First-principles data

In$_3$Ga$_3$P$_2$As$_4$ (Pm), substitutional sulfur on the phosphorus site (S$_{P}$) (next to 1 Ga and 3 In), 1 of 4 replaced / SevenNet-0 (machine-learned potential) / substitution energy: -0.5 eV
aluminum nitride, substitutional phosphorus on the nitrogen site (P$_{N}$), 1 of 18 replaced / GGA-PBE / substitution energy: 4.0 eV
GeSb2Te4 (R3m), Au substituting for Ge, 1 in 4 / SCAN (remark: doubtful: it includes the strain energy of another functional's geometry) / substitution energy: 0.2 eV
Pb2ZrTiO6 (P4mm), Al substituting for Pb, 1 in 6 / GGA-PBEsol / substitution energy: -0.8 eV
sodium zinc antimonide (P4/nmm), substitutional silver on the zinc site (Ag$_{Zn}$), 1 of 8 replaced / PET-OMat-S (machine-learned potential) / substitution energy: 0.1 eV
RuO2 (P42/mnm), Sb substituting for Ru, 1 in 8 / PET-OMAD-S (machine-learned potential) / substitution energy: -0.3 eV
Sn$_4$SSe$_7$ (Pm), substitutional iodine on the selenium site (I$_{Se}$) (site 4 of 7), 1 of 14 replaced / LDA (remark: doubtful: it includes the strain energy of another functional's geometry) / substitution energy: -0.4 eV
Ba$_2$ZrTiO$_6$ (P4mm), substitutional fluorine on the oxygen site (F$_{O}$) (next to 2 Zr), 1 of 24 replaced / RPBE (remark: doubtful: it includes the strain energy of another functional's geometry) / substitution energy: 0.3 eV
InGa$_3$Te$_2$Se$_2$ (P3m1), substitutional mercury on the gallium site (Hg$_{Ga}$) (site 2 of 3), 1 of 12 replaced / PET-OMat-S+D3(BJ) (machine-learned potential) / substitution energy: 0.8 eV
Al2GaInO6 (R3), zinc substituting for gallium (Zn_Ga), substitution level 1/4 / LDA (remark: doubtful: it includes the strain energy of another functional's geometry) / substitution energy: 2.9 eV
AlIn$_2$Ga$_2$P$_5$ (I-4m2), substitutional arsenic on the phosphorus site (As$_{P}$) (next to 4 In), 1 of 25 replaced / LDA (remark: doubtful: it includes the strain energy of another functional's geometry) / substitution energy: 0.2 eV
ThNiIn (P31m), substitutional magnesium on the indium site (Mg$_{In}$), 1 of 9 replaced / MACE-MPA-0 (machine-learned potential) / substitution energy: 0.6 eV
Li2MnCoP2 (P-4m2), Zn substituting for Co, 1 in 8 / optB88-vdW / substitution energy: 1.3 eV
W$_3$MoO$_{12}$ (P4), substitutional niobium on the tungsten site (Nb$_{W}$) (site 2 of 3), 1 of 6 replaced / PET-OMAD-S (machine-learned potential) / substitution energy: -0.1 eV
defect chalcopyrite mercury thiogallate (I-4), substitutional indium on the mercury site (In$_{Hg}$), 1 of 5 replaced / PBE+D3(BJ) (remark: doubtful: it includes the strain energy of another functional's geometry) / substitution energy: 0.2 eV
C15 HfW2 (Fd-3m), Y substituting for Hf, 1 in 8 / LDA (remark: doubtful: it includes the strain energy of another functional's geometry) / substitution energy: 1.1 eV
beta-InGaO$_3$, substitutional tin on the gallium site (Sn$_{Ga}$), 1 of 6 replaced / GGA-PBEsol (remark: doubtful: it includes the strain energy of another functional's geometry) / substitution energy: 2.0 eV
Al$_4$P$_3$As (R3m), substitutional antimony on the arsenic site (Sb$_{As}$), 1 of 4 replaced / LDA (remark: doubtful: it includes the strain energy of another functional's geometry) / substitution energy: 1.2 eV
TiMoS$_4$ (P-6m2), substitutional arsenic on the sulfur site (As$_{S}$) (next to 3 Ti), 1 of 16 replaced / PET-MAD-S 1.6 (machine-learned potential) (remark: doubtful: it includes the strain energy of another functional's geometry) / substitution energy: 2.3 eV
2H-TaS2 (P63/mmc), Br substituting for S, 1 in 16 / SevenNet-0 (machine-learned potential) (remark: doubtful: it includes the strain energy of another functional's geometry) / substitution energy: 0.0 eV
Al$_3$N$_2$As (Cm), substitutional sulfur on the arsenic site (S$_{As}$), 1 of 5 replaced / GGA-PBE / substitution energy: -1.2 eV
half-Heusler titanium nickel tin (F-43m), substitutional niobium on the titanium site (Nb$_{Ti}$), 1 of 8 replaced / PET-OMat-S (machine-learned potential) / substitution energy: 0.8 eV
tetragonal WSi2 (I4/mmm), Cr substituting for W, 1 in 9 / GGA-PBE (remark: doubtful: it includes the strain energy of another functional's geometry) / substitution energy: 0.2 eV
nickel orthotellurate (R3), substitutional iron on the nickel site (Fe$_{Ni}$) (site 3 of 3), 1 of 12 replaced / GGA-PBEsol / substitution energy: 0.1 eV
Zr$_2$Ti$_3$N$_5$ (R-3m), substitutional bismuth on the zirconium site (Bi$_{Zr}$), 1 of 8 replaced / r²SCAN / substitution energy: 8.3 eV
Ni$_3$IrSi$_4$ (Pm), substitutional gallium on the silicon site (Ga$_{Si}$) (site 4 of 4), 1 of 16 replaced / r²SCAN (remark: doubtful: it includes the strain energy of another functional's geometry) / substitution energy: 0.3 eV
hexagonal rhenium diboride (P6$_3$/mmc), substitutional selenium on the boron site (Se$_{B}$), 1 of 16 replaced / TPSS (remark: doubtful: it includes the strain energy of another functional's geometry) / substitution energy: 5.2 eV
WMo3Te8 (Pm), Sb substituting for Te (site 1 of 8), 1 in 16 / rev-vdW-DF2 / substitution energy: 0.7 eV
HfNbS4 (P2/m), V substituting for Nb, 1 in 4 / PBE+D3(BJ) (remark: doubtful) / substitution energy: 0.7 eV
gallium phosphide (I-4m2), substitutional zinc on the gallium site (Zn$_{Ga}$), 1-in-16 doping, with +2.4% equibiaxial strain parallel to (001) / PBEsol+D3 (remark: doubtful: it includes the strain energy of another functional's geometry) / substitution energy: 0.7 eV
GeSi$_5$C$_6$ (P3m1), substitutional nitrogen on the carbon site (N$_{C}$) (site 6 of 6), 1 of 24 replaced / SevenNet-l3i5 (machine-learned potential) / substitution energy: -0.7 eV
Sb$_4$S$_3$Te$_3$, substitutional bromine on the tellurium site (Br$_{Te}$) (site 1 of 3) in a sheet, 1 of 6 replaced / r²SCAN+D4 (remark: doubtful: it includes the strain energy of another functional's geometry) / substitution energy: -0.2 eV